α-cristobalite SiO2(101) with 4.9 single silanols per nm², Hf atom (in ClH2HfO2; bonded to 2 O and Cl, and to 2 O of the surface) of the adsorbed product of the step O-HfCl2(OH)* + H2O → O-HfCl(OH)2* + HCl (earlier: HfCl4 binds at O-H and loses Cl as HCl, then H2O replaces the grafted group's Cl with OH, releasing HCl), coverage 0.61 per nm² by r2SCAN+rVV10 (remark: the product may have lower forms) -> shortest bond length Hf-O 1.89 Å, longest bond length Hf-O 2.00 Å, bond length Hf-Cl 2.41 Å, shortest bond length Hf-O (to the surface) 1.93 Å, longest bond length Hf-O (to the surface) 2.36 Å, height above the adsorbate-free surface's top heavy atom 1.2 Å
a-HfO2 (6.7 OH/nm²), surface Hf atom (bonded to 6 O, and to S of the adsorbate; 3.3 Å below the adsorbate-free surface's top heavy atom) beside intact adsorbed PhSH, coverage 0.84 per nm² by r2SCAN+rVV10 (remark: one small patch, and a learned potential made the glass) -> shortest bond length Hf-O 1.98 Å, longest bond length Hf-O 2.26 Å, bond length Hf-S (to the adsorbate) 3.03 Å